We ran PBEsol on tetragonal Ta3In (P4/mmm, no. 123) and found that its lowest ω_opt(Γ) (< 0 if imaginary) is 110.4 cm-1.

When tetragonal Rb2MnF5 (P4/mmm, no. 123) is calculated with HSE06 (remark: not the ground state), the bulk modulus K is 22 GPa.

We ran PBEsol on tetragonal LaRh2Si2N (I4/mmm, no. 139) (remark: without LO-TO splitting) and found that its ω_max(Γ) is 981 cm-1.

When a Fe substitutional on Ni (Fe_Ni) (12-fold site) in tetragonal TiNi5Si (P4/mmm, no. 123) (1 in every 20 substituted) is calculated with optB86b-vdW (remark: doubtful: it includes the strain energy of another functional's geometry), the energy of substitution is 0.4 eV.

We ran PBEsol on orthorhombic Mn4Ir2Rh4Pt2Al3Ga (Fmm2, no. 42) and found that its magnetization M is 1.1 Bohr magnetons per atom.

We ran WC on a (100)-oriented tetragonal CaPd4Bi2 surface (P4_2/mnm, no. 136) (t_film = 12.0 Å) and found that its workfunction is 3.4 eV.

We ran HSE06 on a neutral In vacancy in Cs2InF5 (P4/mmm) (32-atom cell) and found that its average outward relaxation of the first-neighbor shell around the defect is -0.092 Å and its displacement d_max of the most displaced host atom is 0.206 Å.

We ran PBEsol on Ga substituting for Si in La4Si2Sb (I-42d) (1 in 8) and found that its DOS near E_F (about ±0.4 eV) is 0.726 states/eV per atom.

When the (100) surface of RuCo4Ni2 (I4mm) (6.3 Å film) is calculated with BEEF-vdW (remark: doubtful: the cells may differ in a second way, such as a distortion that only some of them made, so their differences needn't come from the stated change), the magnetization M is 1.2 Bohr magnetons per atom.

We ran MACE-MPA-0 (machine-learned potential) on trigonal Al3NiPt (P3m1, no. 156) and found that its V/N is 15 Å³/atom.

We ran PET-OMAD-S (machine-learned potential) on rhombohedral Ti3W4 (R-3m, no. 166) (remark: without LO-TO splitting) and found that its ω_max(Γ) is 277 cm-1.

We ran PBEsol on a neutral In-site vacancy (V_In) (next to 1 Ag, 12 Cu and 3 In) in monoclinic AgCu8In3 (Cm, no. 8) (36 atoms per supercell) and found that its DOS near E_F (about ±0.4 eV) is 0.361 states/eV per atom.

When a (010)-oriented monoclinic FeTi2Si2 surface (C2/m, no. 12) (t_film = 5.6 Å) is calculated with PBEsol, the magnetization M is 0.4 Bohr magnetons per atom.

We ran HSE06 on the (100) surface of Ca3Ag2 (P4/mbm) (12.0 Å film) (remark: doubtful: it includes the strain energy of another functional's geometry) and found that its surface energy σ is 0.6 J m-2.

When MgSc2Zn (P4/mmm) is calculated with HISS, the DOS near E_F (about ±0.2 eV) is 0.607 states/eV per atom.

We ran r²SCAN0 on a N substitutional on O (N_O) (5-fold site) in orthorhombic SrTiO3 (Imma, no. 74) (dopant: N, 4.17%) and found that its computed gap between the highest occupied and lowest unoccupied levels is 2.932 eV, its net spin magnetic moment per cell is 1 Bohr magnetons and its largest local magnetic moment (spin contribution) is 0.689 Bohr magnetons.